First-principles data

intermetallic RhCo (R-3m)
functional: PET-OMat-S (machine-learned potential)
enthalpy of formation: 0.1 eV atom⁻¹

yttrium indium gallium nitride (Y<sub>2</sub>InGaN<sub>4</sub>) (R3m)
functional: revTPSS
remark: doubtful: it includes the strain energy of another functional's geometry
enthalpy of formation: -0.8 eV atom⁻¹

gallium aluminum nitride (GaAl<sub>5</sub>N<sub>6</sub>) (P3m1)
functional: PET-MAD-S 1.6 (machine-learned potential)
enthalpy of formation: -1.5 eV atom⁻¹

GdLaPd4 (F-43m)
functional: PET-OMat-S (machine-learned potential)
enthalpy of formation: -0.8 eV atom⁻¹